PBE0@PBE run on monoclinic MoWTe4 in Cm, sheet, thickness of 2 layers finished: calculated band gap = 2.15 eV
PET-OMAD-S (machine-learned potential) run on monoclinic Ti3Zr2HfN6 in C2/m finished: shear modulus (Hill average) = 149.7 GPa, Young's modulus (Hill average) = 377.4 GPa, Poisson's ratio (Hill average) = 0.260, longitudinal speed of sound in a polycrystal = 7.749 km/s, transverse speed of sound in a polycrystal = 4.411 km/s, elastic Debye temperature = 664.8 K
optB88-vdW run on trigonal Ge3Si2C in P3m1, Si(C)× defect, supercell size: 24 atoms, reference: pure elements (remark: doubtful: it includes the strain energy of another functional's geometry) finished: formation energy = -1.84 eV
r2SCAN+D3(BJ) run on orthorhombic YLaO2I2 in Imma finished: formation energy = -3.19 eV per atom